Crystal  Functional  Result
gaseous TiCp(OiPr)3  PBE0-D3(BJ)  minimum Ti-C distance from the central atom to a ligand 2.378 Å; longest Ti–C coordination distance at the Ti center 2.391 Å; minimum Ti-O distance from the central atom to a ligand 1.797 Å; longest Ti–O coordination distance at the Ti center 1.829 Å; IAO charge on the central Ti 1.43 e; net Bader charge on the Ti center 2.19 e
gaseous Ti(MeCp)Cl3  PBE0-D3(BJ)  minimum Ti-C distance from the central atom to a ligand 2.331 Å; longest Ti–C coordination distance at the Ti center 2.352 Å; Ti-L bond length (L bound through Cl) 2.214 Å; IAO charge on the central Ti 1.19 e; net Bader charge on the Ti center 1.98 e